A surface O atom (bonded to Si, and to Si of the adsorbate; 2.5 Å below the adsorbate-free surface's top heavy atom) beside reacted trisilylamine (split into H6NSi2 (on Si) and SiH3 (on O)) on amorphous SiO₂ after drying, with 1.4 free OH/nm² and exposed, strained Si centers (areal coverage of 0.69 per square nanometer) was studied in r²SCAN+rVV10 (remark: one small patch, and a learned potential made the glass; the surface is metastable, as it has a lower form; other products may be lower), where its bond length O-Si equals 1.60 Å and its bond length O-Si (to the adsorbate) equals 1.63 Å.